an O vacancy with added 2 F near the interface of amorphous Al2O3 on amorphous InGaZnO4, 1.2 Å into the amorphous Al2O3 from interface 1; HISS (remark: one site in one model; includes a wider rearrangement of the stack; not checked against measurements); binding energy of 2 F relative to free atoms (positive = bound), in charge state 0 before and after 9.96 eV
amorphous In-Ga-O with In:Ga = 3:1, O atom (bonded to 2 In and 1 Ga at 1.83 to 2.17 Å) (the higher in coupling of 2 such), defect-free, quenched sample 2; LAK on r²SCAN geometries (remark: such values missed their lab check; a learned potential made the glass); ¹⁷O quadrupole coupling constant (C_Q) 5.15 MHz
non-crystalline In2O3, O atom (bonded to 3 In; 3.91 Å from the defect) at interstitial H (charge +1; as a hydroxyl; nearest metals In at 2.5 Å, In at 2.5 Å, In at 2.6 Å, In at 2.7 Å and In at 2.8 Å); r2SCAN (remark: not checked against measurements; a learned potential made the glass; without the cell's charged background, about 0.2 eV higher per unit of positive charge; with the core hole its sign may differ); initial-state O 1s binding energy relative to the average for oxygen in the defect-free film -0.59 eV; change in the atom's initial-state O 1s binding energy on introducing the defect 0.11 eV
single Au adatom at a B-type step on Au(111); transition-state theory on RPBE with r²SCAN+rVV10's prefactor (remark: the same calculation in r2SCAN+rVV10 missed its lab check on barriers); hopping rate per path for step descent at 25 °C 3.5e+08 s⁻¹; hopping rate per path for step descent at 100 °C 1.9e+09 s⁻¹; hopping rate per path for step descent at 250 °C 1.3e+10 s⁻¹; hopping rate per path for step descent at 400 °C 3.7e+10 s⁻¹
C5H5 overlayer on Si-terminated NbSi2(10-12), 2.05 nm² cell; RPBE//rev-vdW-DF2 (remark: not checked against measurements); adlayer formation energy per adsorbate at 0.5/nm², with gaseous CH4 and H2 as reference states 6.53 eV; adlayer formation energy per adsorbate at 1.0/nm², with gaseous CH4 and H2 as reference states 6.56 eV; adlayer formation energy per adsorbate at 1.5/nm², with gaseous CH4 and H2 as reference states 6.70 eV; adlayer formation energy per adsorbate at 2.0/nm², with gaseous CH4 and H2 as reference states 6.78 eV; adlayer formation energy per adsorbate at 2.4/nm², with gaseous CH4 and H2 as reference states 6.88 eV; adlayer formation energy per adsorbate at 3.4/nm², with gaseous CH4 and H2 as reference states 7.01 eV
single Al interstitial in low-density amorphous SiO2, charge +2, Fermi level at mid-gap, mean over cells' lowest sites; r2SCAN (remark: not checked against measurements; the glass is a bond-switching model; charge or spin leaves the guest in some cells); insertion energy relative to bulk Al 2.92 eV; solution energy referenced to the isolated Al atom -0.67 eV
Ru-site Al in the Ru(0001)/a-SiO2/Ru(0001) junction enriched in O by 1.1 atoms/nm², in the electrode's outer plane at interface 1, at a site bonded to 1 O + 9 Ru, 10.5×10¹³ per cm²; r2SCAN (remark: one site in one model); distance from the Al atom to its nearest bonded neighbour, O 1.88 angstrom; qB(Al), the net Bader charge 1.88 e
reaction Ru(dmbd)(CO)2* → Ru(CO)2* + dmbd* on Ru(10-15), dmbd: 2,3-dimethylbutadiene; harmonic transition-state theory on rev-vdW-DF2 (remark: this method missed its lab check on barriers; a bond is so stretched that an adsorbate may be little more than its pieces); log₁₀ of the forward rate constant kf (s⁻¹) at 200 °C 7.6; log₁₀ of the forward rate constant kf (s⁻¹) at 300 °C 8.5; log₁₀ of the forward rate constant kf (s⁻¹) at 400 °C 9.0
MnP-type PtSi(010) with one adsorbed Cl atom per cell, 134 Å² surface cell; r2SCAN; mean Si-Cl bond length at the interface with the substrate, added-atom bonds only 2.08 angstrom
MoCl5 adsorbed on bare RuAl(110), coverage 1.00 per nm², intact; r²SCAN+rVV10 (remark: at best metastable, as a reacted form is lower in r2SCAN+rVV10); shortest Mo_ads–Al_surf bond distance 2.58 angstrom; shortest Cl_ads–Ru_surf bond distance 2.37 angstrom; largest adsorption-induced change in Mo-Cl bond length 0.223 angstrom
O vacancy with added H near the amorphous Al2O3/amorphous InGaZn4O7 interface, 0.1 Å into the amorphous Al2O3 from interface 1; TASK (remark: one site in one model; the passivant doesn't stay bonded at the defect; a nearby site is lower; a lower state of another sort isn't counted; includes a wider rearrangement of the stack; the same calculation in HSE06 missed its lab check); thermodynamic transition level ε(+3/+1) relative to the valence band maximum of amorphous InGaZn4O7 1.08 eV
amorphous InGaZnO_x (In/Ga/Zn molar ratio 2/1/1), O atom (neighbours Ga at 2.02 Å (which has 6 O), In at 2.14 Å (4 O), In at 2.27 Å (5 O), In at 2.32 Å (4 O); 2.91 Å from the defect) at an O vacancy (charge +1; the missing O was bonded to 4 In; nearest metals In at 1.9 Å, In at 2.3 Å, In at 2.5 Å, In at 2.7 Å and In at 3.6 Å); r2SCAN (remark: not checked against measurements; a learned potential made the glass; this form is never the stable one in HSE06); contact hyperfine parameter for O-17 -37.4 MHz; smallest-magnitude principal value of the ¹⁷O hyperfine tensor -28.8 MHz; intermediate-magnitude ¹⁷O A-tensor principal component -29.1 MHz; principal ¹⁷O HFCC (largest in magnitude) -54.3 MHz
reaction Al(CH3CH(CH2)CH3)2(CH3)* → Al(CH3CH(CH2)CH3)(CH3)* + CH3CH(CH2)CH3* on Al-terminated γ-TiAl(110); optB88-vdW//rev-vdW-DF2 (remark: this method puts whole depositions too far uphill); energy change of the surface reaction, each species adsorbed on its own -0.18 eV
gas-phase reaction Si(CH3)3(OCH3) + Si(OH)(OSiH3)3 → Si(OH)(CH3)3 + Si(OCH3)(OSiH3)3, second reactant: a molecular model of a lone silanol; surface modeled: silica; ωB97M-V//ωB97X-D3(BJ) (remark: not checked against measurements); heat of reaction ΔH at 298 K -1.1 kJ/mol; ΔG_rxn (100 °C, 1 bar) -0.9 kJ/mol; ΔG_rxn (200 °C, 1 bar) -0.7 kJ/mol; ΔG_rxn (300 °C, 1 bar) -0.6 kJ/mol; ΔG_rxn (400 °C, 1 bar) -0.4 kJ/mol
gaseous IrMe, name: methyliridium; ωB97X-D3(BJ); stockholder (Hirshfeld) charge on Ir 0.07 e; net Hirshfeld charge on the Me ligand -0.07 e; unpaired spin population on iridium from Hirshfeld analysis 1.96; Hirshfeld spin population of the methyl group 0.04
rutile-based superlattice of TiO2 and SnO2 layered parallel to the (001) plane, 3 and 3 cation planes in turn, stress-free, space group Amm2; PBEsol (remark: not checked against measurements); lowest Γ-point optical phonon frequency (36-atom cell, no LO-TO splitting) 46 cm⁻¹; frequency of the hardest optical Γ mode in the 36-atom cell with no LO-TO correction 767 cm⁻¹
gaseous CrO2(OH)⁺, singlet, cation of: hydroxodioxochromium; ωB97X-D3(BJ); stockholder (Hirshfeld) charge on Cr 1.17 e; Hirshfeld charge on each terminal O atom bonded to the central Cr -0.11 e; OH group charge (Hirshfeld) 0.06 e
gaseous Ru(allyl)2(CO)2, name: bis(allyl)dicarbonylruthenium; r²SCAN-D4//ωB97X-D3(BJ) (remark: not checked against measurements); ionization energy without geometry relaxation 8.28 eV; AIE 7.57 eV; adiabatic EA (anion rearranges during geometry optimization) 0.56 eV; vertical detachment energy of the rearranged anion 1.73 eV
zinc-blende gallium monoarsenide, interstitial hydrogen atom next to a substitutional beryllium impurity at the gallium site, charge 0, C3v symmetry; PBEsol at r²SCAN's lattice; length of the H–As bond at the defect center in a supercell of 64 lattice sites with single-k-point sampling 1.566 angstrom; length of the Be–H bond at the defect center in a supercell of 64 lattice sites with single-k-point sampling 1.686 angstrom
hexagonal gallium mononitride, gallium-on-nitrogen antisite defect, charge +1, spin 3/2, about C3v symmetry, nucleus: N with 4 Ga at 1.92 to 1.95 Å, 3.23 Å from the atom with the most spin, mean of 3 alike; HSE06; ¹⁴N isotropic hyperfine coupling constant 5.62 MHz; ¹⁴N dipolar HFCC A_dip (A∥ = A_iso + 2A_dip) 1.39 MHz; e²Qq/h (¹⁴N) 0.58 MHz; quadrupolar asymmetry parameter ηQ 0.11; spin density integrated over the atom's Voronoi cell 0.081 electrons; spin-up minus spin-down s occupation in the atom's PAW sphere 0.006 electrons
gas-phase reaction OsOCl3⁻ → OsCl3 + O⁻; ωB97M-V//ωB97X-D3(BJ) (remark: not checked against measurements); energy of dissociation at 0 K 6.90 eV
[Ru(HSO4)(H2O)5]2+ (solvent: water), octahedral, doublet, ligand bound by 1 sulfuryl O, protonated at sulfuryl O; ligand, in any protonation state: sulfate; B3LYP-D4/C-PCM with no outer waters; highest normal-mode frequency (harmonic) 3772 cm⁻¹
LuPd2Ge (Pnma), r2SCAN structure, axes c < b < a; PBEsol + Boltzmann transport with a constant mean free path (remark: the same calculation in r2SCAN missed its lab check); Hall carrier density at 295 K from the absolute value of the average Hall coefficient 1.19 ×10²² cm⁻³; Hall mobility at 295 K normalized to a 1 nm mean free path 1.66 cm²/(V s)
WO + O⁺ + 2e⁻ channel in the electron ionization of gas-phase WO2; r²SCAN-D4//ωB97X-D3(BJ) (remark: not checked against measurements; a ground state's spin is unsure); Eth (thermochemical, 0 K) 21.01 eV
H2(ads) on I-precovered Rh(111) with an I areal density of 6.0 × 10^14 cm⁻², 1.01 nm² cell; rev-vdW-DF2 (remark: this method missed its lab check on clean surfaces); adsorption energy ΔE_ads (exothermic negative) -0.27 eV
amorphous InGaZnO_x (In/Ga/Zn molar ratio 1/3/2), O atom (neighbours Ga at 1.87 Å (which has 4 O), Ga at 1.89 Å (4 O), Zn at 2.10 Å (4 O); 2.52 Å from the defect) at an O vacancy holding one H (charge -1; as H on metal; the missing O was bonded to 2 Ga and 1 Zn; nearest metals Zn at 1.2 Å, Ga at 1.8 Å, Ga at 2.2 Å, Zn at 3.1 Å and Zn at 3.6 Å); r²SCAN ΔSCF (remark: not checked against measurements; a learned potential made the glass; metals trap two of the electrons, and in HSE06 such forms are almost never as stable as charge +1; includes a lasting rearrangement of the glass; without the cell's charged background, about 0.2 eV higher per unit of positive charge); O 1s core-level shift (CLS) from the mean O binding energy in the pristine film 0.18 eV
reaction AlH(Cp)* → AlH* + (Cp)* on Al/Sc-terminated Al3Sc(111); harmonic transition-state theory on r²SCAN+rVV10//rev-vdW-DF2 (remark: the same calculation in rev-vdW-DF2 missed its lab check on barriers); log₁₀ of the forward rate constant kf (s⁻¹) at 200 °C 6.5; log₁₀ of the forward rate constant kf (s⁻¹) at 300 °C 7.6; log₁₀ of the forward rate constant kf (s⁻¹) at 400 °C 8.4; log10 of the reverse rate coefficient in s⁻¹ per surface site at 300 °C, for unit coverages of the reacting species 3.9
low-k organosilicate glass (SiCOH) with a 2:3 CH3:Si ratio (Si27C18O45H54 supercell), reaction Si-CH3 + HBr → Si-Br + CH4 of one molecule with one Si-CH3 bond, at one 1.84 Å bond picked as typical, with the attacked Si bonded to 3 O and 1 C, and the leaving C to 3 H and 1 Si at angles of 110°, 112° and 112° to the bond; r²SCAN+rVV10 (remark: this method missed its lab check on reaction energies; the glass is a bond-switching model); change in Gibbs free energy for reaction plus byproduct release to the gas at 1 bar per gaseous species and 25 °C -0.87 eV; change in Gibbs free energy for reaction plus byproduct release to the gas at 1 bar per gaseous species and 400 °C -0.82 eV; change in Gibbs free energy for reaction plus byproduct release to the gas at 1 bar per gaseous species and 900 °C -0.72 eV
ZrO2 in the polar orthorhombic Pca2_1 structure with La replacing 6.25% and Ce replacing 3.12% of the cations, charge-balanced by vacancies on 1.56% of the O sites, stress-free, one quasi-random Zr29La2CeO63 cell, uniform polarization reversal with oxygen crossing the cation planes, through Pbcm; r²SCAN+rVV10; mean anion–cation relative displacement 0.745 angstrom; mean effective charge of an anion over its switching displacement -2.02 e
the gas-phase dissociative ionization e⁻ + SiClBr → SiCl + Br⁺ + 2 e⁻; CCSD(T)//ωB97X-D3(BJ) (remark: not checked against measurements); Eth (thermochemical, 0 K) 15.36 eV
N/1H-MoS2 (one N atom, pristine free-standing monolayer); RPBE-D3(0) on r²SCAN+rVV10 geometries (remark: r2SCAN+rVV10 missed the one such barrier measured; bonds of the sheet break open; a trap on the path costs more to leave; the atom probably desorbs more easily than it passes; partly strain, at r2SCAN+rVV10's lattice constant); sheet-crossing barrier Eb referenced to the landing site 1.62 eV
CH3N(CH3)CHCN(CH3)CH3 adsorbed on Co(0001); rev-vdW-DF2 (remark: this method missed its lab check); formation energy relative to CH4(g), NH3(g) and H2(g) 5.09 eV